tetragonal GaMnGe (P4/nmm, No. 129), -0.8% uniaxial strain parallel to [100]
functional: PBEsol+DMFT
largest long-lived d-shell local moment in the paramagnetic state: 2.381 μB
largest instantaneous d-shell moment m_inst: 2.882 μB

CoSnSb (F-43m)
functional: PBEsol+DMFT
largest long-lived d-shell local moment in the paramagnetic state: 0.134 μB
largest instantaneous d-shell moment m_inst: 1.338 μB
m*/m_band: 1.274

3R-MoSSe (R3m, No. 160), -1.5% isotropic strain within the (0001) plane
functional: PBEsol+DMFT
largest long-lived d-shell local moment in the paramagnetic state: 0.029 μB
largest instantaneous d-shell moment m_inst: 1.735 μB

cubic RhMnTiGe (F-43m, No. 216), +1.6% isotropic strain within the (001) plane
functional: PBEsol+DMFT
largest long-lived d-shell local moment in the paramagnetic state: 0.131 μB
largest instantaneous d-shell moment m_inst: 1.832 μB

MoAl2 (P2/m)
functional: PBEsol+DMFT
largest long-lived d-shell local moment in the paramagnetic state: 0.201 μB
largest instantaneous d-shell moment m_inst: 1.758 μB
m*/m_band: 1.143

trigonal VHfWO6 (P312, No. 149)
functional: PBEsol+DMFT
remark: not the ground state
largest long-lived d-shell local moment in the paramagnetic state: 2.772 μB
largest instantaneous d-shell moment m_inst: 2.920 μB

rhombohedral Rh4TaMg3 (R-3m, No. 166)
functional: PBEsol+DMFT
largest long-lived d-shell local moment in the paramagnetic state: 0.028 μB
largest instantaneous d-shell moment m_inst: 1.129 μB
m*/m_band: 1.045

monoclinic GaMo2C (C2/m, No. 12)
functional: PBEsol+DMFT
largest long-lived d-shell local moment in the paramagnetic state: 0.136 μB
largest instantaneous d-shell moment m_inst: 1.751 μB
m*/m_band: 1.115

monoclinic VNbTaN3 (Cm, No. 8)
functional: PBEsol+DMFT
largest long-lived d-shell local moment in the paramagnetic state: 0.051 μB
largest instantaneous d-shell moment m_inst: 1.669 μB
m*/m_band: 1.171

tetragonal SnTiS4 (I-4, No. 82)
functional: PBEsol+DMFT
largest long-lived d-shell local moment in the paramagnetic state: 0.000 μB
largest instantaneous d-shell moment m_inst: 1.466 μB

orthorhombic NiB (Cmcm, No. 63)
functional: PBEsol+DMFT
largest long-lived d-shell local moment in the paramagnetic state: 0.040 μB
largest instantaneous d-shell moment m_inst: 1.054 μB
m*/m_band: 1.165

tetragonal SnMoHf (I4/mmm, No. 139)
functional: PBEsol+DMFT
largest long-lived d-shell local moment in the paramagnetic state: 0.144 μB
largest instantaneous d-shell moment m_inst: 1.732 μB
m*/m_band: 1.083